Computed values

HSE06 run on O vacancy with added H and OH near the interface of SiO2 on Si(001) (model 3), 0.4 Å into the amorphous SiO2 from interface 1 (remark: one site in one model; one charge is only metastable; a lower structure may be missing; its depth differs with its charge; this method missed its lab check) finished: Fermi energy relative to the Si VBM at which charge states +2 and 0 are equally stable = -0.54 eV
r2SCAN run on amorphous indium zinc oxide with an atomic In:Zn ratio of 5:1, 12 O atoms (those within 4 Å of the defect) at an O vacancy holding one H (charge +1; as H on metal; the missing O was bonded to 4 In; nearest metals In at 2.0 Å, In at 2.4 Å, In at 2.4 Å, In at 2.9 Å and In at 3.4 Å) (remark: not checked against measurements; a learned potential made the glass; without the cell's charged background, about 0.2 eV higher per unit of positive charge) finished: site-averaged initial-state O 1s CLBE shift relative to the same sites without the defect = 0.16 eV
r2SCAN run on amorphous indium zinc oxide with an atomic In:Zn ratio of 1:1, O atom (bonded to 2 In and 2 Zn; 3.35 Å from the defect) at an O vacancy holding one H (charge -1; as H on metal; the missing O was bonded to 1 In and 2 Zn; nearest metals Zn at 1.7 Å, Zn at 1.9 Å, In at 2.1 Å, Zn at 3.3 Å and Zn at 3.5 Å) (remark: not checked against measurements; a learned potential made the glass; it may ionize in a larger cell; metals trap two of the electrons, and in HSE06 such forms are almost never as stable as charge +1; without the cell's charged background, about 0.2 eV higher per unit of positive charge; with the core hole its sign may differ) finished: initial-state contribution to the O 1s binding energy shift from the average over O atoms in the defect-free film = 0.17 eV, change in the atom's initial-state O 1s binding energy on introducing the defect = 0.04 eV
transition-state theory on rev-vdW-DF2//r2SCAN+rVV10 run on low-cristobalite SiO₂(101) carrying 4.9 single (Q³) SiOH groups per 100 Å², reaction Zr-O-H* + GaMe3 → Zr-O-GaMe2* + CH4 (next cycle's ligand exchange; following O-H* + ZrCl4 → O-ZrCl3* + HCl and then O-ZrCl3* + H2O → O-ZrCl2(OH)* + HCl and then O-ZrCl2(OH)* + H2O → O-ZrCl(OH)2* + HCl and then O-ZrCl(OH)2* + H2O → O-Zr(OH)3* + HCl; the grafted Zr is bonded to one O and one OH of the surface), 1.63 nm² cell (remark: r2SCAN+rVV10 missed its lab check on barriers) finished: log10 of the rate constant (s⁻¹) for reaction from the adsorbed state at 300 °C = 7.1, log10 of the rate constant (s⁻¹) for reaction from the adsorbed state at 400 °C = 7.9
TASK run on O vacancy defect near the interface of an amorphous SiO₂ film with a β-Ga₂O₃(010) substrate, 0.4 Å into the amorphous SiO2 from interface 1, at a site bonded to 2 Ga + 1 Si (remark: one site in one model; shallow levels aren't counted) finished: stable charge state at EF = VBM of β-Ga₂O₃ = 2 e, stable charge state q for EF at conduction-band minimum of β-Ga₂O₃ = 0.00 e
ωB97M-V/SMD//B3LYP-D4 with no outer waters run on aqueous [As(C₂O₄)(OH)₂]⁻ ion, seesaw, singlet, ligand bound by 2 carboxyl O; ligand, in any protonation state: oxalate finished: IAO net charge q(As) = 1.39 e, net IAO partial charge on the bound oxalate = -1.49 e, average IAO charge per hydroxide ligand = -0.45 e, max q_IAO(H) = 0.407 e
r2SCAN-D4//ωB97X-D3(BJ) run on the gas-phase dissociative ionization e⁻ + Se(NHMe)(NEtMe) → Se(NHMe)⁺ + NEtMe + 2 e⁻ (remark: not checked against measurements) finished: minimum energy thermochemically required for the reaction at 0 K = 9.73 eV
HSE06 run on zincblende gallium(III) arsenide (F-43m), pair made of Sn at the Ga position and O at the As position, charge +1, spin 1/2, about C3v symmetry, nucleus: Ga with 4 As at 2.44 to 2.47 Å, 4.15 Å from the atom with the most spin, mean of 3 alike (remark: this charge is never the stable one; the isotropic part lacks core polarization) finished: principal value of A(⁶⁹Ga) closest to zero = 18.0 MHz, gallium-69 hyperfine parameter along the principal axis of second-strongest coupling = 19.1 MHz, largest-magnitude principal value of the ⁶⁹Ga hyperfine tensor = 38.3 MHz
HSE06 on r2SCAN+rVV10 geometries run on wurtzite GaN with Ca on 25% of the cation sites and Ge on 25% of the cation sites, stress-free, one quasi-random Ga24Ca12Ge12N48 cell, uniform polarization reversal through the layered hexagonal structure (remark: not checked against measurements) finished: polarisation switching barrier = 353.3 meV per formula unit
ωB97M-V/SMD//B3LYP-D4 run on aqueous oxidation of the Ge-Si bond of Ge(OH)2-Si on an edge of a ten-atom cage cut from silicon and capped with H, as on a (100) face, with Si elsewhere (a cluster model of SiGe) by HO2⁻, 3 further explicit waters, etchant at 1 mol/L, multistep oxidation (remark: this method missed its lab check) finished: Gibbs free energy of association of the separated reactants into the reactant complex at 25 °C = 1.5 kJ/mol, Gibbs free energy change at 25 °C from the separated reactants to transition state 1 (Si-O bond-forming step) = 24.5 kJ/mol, Gibbs free energy of the intermediate (bond intact) relative to the separated reactants at 25 °C = -12.7 kJ/mol, Gibbs energy of the second transition state relative to the separated reactants (Ge-O forms, Ge-Si breaks and O-O breaks, 25 °C) = 19.6 kJ/mol, G_rel of the product complex (25 °C, reference: infinitely separated reactants) = -426.2 kJ/mol
HSE06 on r2SCAN+rVV10 geometries run on Pca2_1 Hf₀.₅Zr₀.₅O₂ (011) slab in vacuum (4 cation layers), polar axis c, Hf and Zr in alternate planes, with 1 × (F⁻ added on the positive face and O replaced by F on the negative face) per 37 Å² cell (remark: not checked against measurements; the bare film is only metastable) finished: energy change relative to the clean slab per surface charge pair added, with HF uptake and H₂O release (negative if favourable) = -4.107 eV, Δ(E_vac − E_VBM) relative to the bare film (bulk VBM, mean of the two faces) = 1.16 eV
HISS run on α-Al2O3 (R-3c), Mo on Al's site, net spin 1 μB at charge +2 and 2 μB at charge +1 (remark: such values missed their lab check) finished: reorganization energy in charge state +2, from the optimized geometry of charge state +1 = 1.26 eV, Huang–Rhys factor S for relaxation in charge state +2 from the geometry of charge state +1 = 15, accepting-mode phonon energy ħΩ for charge state +2, along the +2/+1 configuration coordinate = 75 meV, reorganization energy in charge state +1, from the optimized geometry of charge state +2 = 1.31 eV, Huang–Rhys factor S for relaxation in charge state +1 from the geometry of charge state +2 = 16, accepting-mode phonon energy ħΩ for charge state +1, along the +2/+1 configuration coordinate = 71 meV
r2SCAN on HSE06 geometries run on bixbyite In2O3 (Ia-3), C on O's site next to interstitial H, charge 0, spin 1/2, about C1 symmetry, nucleus: In with 5 O at 2.15 to 2.26 Å, 1 C at 2.16 Å and 1 H at 2.41 Å, 2.16 Å from the atom with the most spin (remark: this charge is never the stable one; the isotropic part lacks core polarization) finished: ¹¹⁵In isotropic hyperfine constant = -91.7 MHz, axial component of the ¹¹⁵In hyperfine tensor, (A∥ − a_iso)/2 = 12.2 MHz
RPBE on rescaled r2SCAN geometries run on TiN (Fm-3m), free-standing 1.06 nm thick (100) film, 5 atomic layers, with 5.6 F atoms/nm² adsorbed in an ordered layer on the top face finished: DOS at EF per conductor atom = 0.495 states/(eV atom)
HSE06+D3(BJ)//r2SCAN+rVV10 run on single O adatom on clean InP(110) (remark: not checked against measurements) finished: adatom adsorption energy, E_ads = E(slab+atom) − E(slab) − E(atom) = -4.324 eV
rev-vdW-DF2//r2SCAN+rVV10 run on AlN(0001), with NH2 on three in four of the top Al atoms and NH3 on the rest, after adsorbing 2.0 HCl per nm², removal of one surface atom as NH3(g), 1.00 nm² cell (remark: not checked against measurements; a rebuilt layer, which a real surface needn't reach; an upper bound; the polar slab has an unscreened field) finished: ΔE_removal at the most favorable site found, with any ligands drawn from the surface = 0.69 eV